r²SCAN+rVV10 gives a surface Si atom (bonded to 3 O, and to F of the adsorbate; 1.7 Å below the adsorbate-free surface's top heavy atom) beside reacted XeF2 (split into FXe (on O) and F (on Si)) on amorphous SiO2 surface at a coverage of 4.1 OH per nm² (adsorbate coverage of 0.69 per nm²) (remark: one small patch, and a learned potential made the glass; the surface is metastable, as it has a lower form; other products may be lower) a minimum Si–O bond length of 1.60 Å, a max. Si-O bond distance of 1.62 Å and a Si–F bond length to the adsorbate of 1.60 Å.